DFT results

Calculations on Cu2Zn [P-3m1] with r²SCAN yield an electrical resistivity of a square nanowire 8 nm wide at 300 K (r2SCAN, with any SOC correction) of 10.2 μΩ·cm, a Drude relaxation time at 300 K (r2SCAN, with any spin-orbit correction) of 19.4 fs, a ρ_ph(77 K) from Ziman's formula (r2SCAN, with any SOC correction) of 0.54 μΩ·cm, a Drude plasma frequency from r2SCAN, SOC-corrected where applicable of 8.76 eV, a phonon-limited TCR at 300 K (r2SCAN, including any SOC correction) of 0.357 % per K and a r2SCAN electrical resistivity anisotropy ratio (max/min, including any SOC correction) of 1.13. With r²SCAN, we obtain for Sc2TiN3 [I4/mmm] an electrical resistivity of a square nanowire 8 nm wide at 300 K (r2SCAN, with any SOC correction) of 25.5 μΩ·cm, a Drude relaxation time at 300 K (r2SCAN, with any spin-orbit correction) of 10.6 fs, a ρ_ph(77 K) from Ziman's formula (r2SCAN, with any SOC correction) of 1.50 μΩ·cm, a Drude plasma frequency from r2SCAN, SOC-corrected where applicable of 5.00 eV, a phonon-limited TCR at 300 K (r2SCAN, including any SOC correction) of 0.447 % per K and a resistivity anisotropy ρ_max/ρ_min of 1.44. With r²SCAN, we obtain for Y2ZrN3 [P-3m1] an electrical resistivity of a square nanowire 8 nm wide at 300 K (r2SCAN, with any SOC correction) of 36.0 μΩ·cm, a Drude relaxation time at 300 K (r2SCAN, with any spin-orbit correction) of 10.6 fs, a ρ_ph(77 K) from Ziman's formula (r2SCAN, with any SOC correction) of 1.32 μΩ·cm, a Drude plasma frequency from r2SCAN, SOC-corrected where applicable of 4.68 eV, a temperature coefficient of resistivity (TCR) due to electron-phonon scattering at 300 K of 0.464 % per K and a r2SCAN electrical resistivity anisotropy ratio (max/min, including any SOC correction) of 1.86. Calculations on Zr3Ga3C [Fd-3m] with r²SCAN yield an electrical resistivity of a square nanowire 8 nm wide at 300 K (r2SCAN, with any SOC correction) of 159.6 μΩ·cm, a Drude relaxation time at 300 K (r2SCAN, with any spin-orbit correction) of 7.3 fs, an electron-phonon resistivity at 77 K in the Ziman approximation of 19.52 μΩ·cm, a Drude plasma frequency from r2SCAN, SOC-corrected where applicable of 2.29 eV, a phonon-limited TCR at 300 K (r2SCAN, including any SOC correction) of 0.369 % per K and a r2SCAN electrical resistivity anisotropy ratio (max/min, including any SOC correction) of 1.00.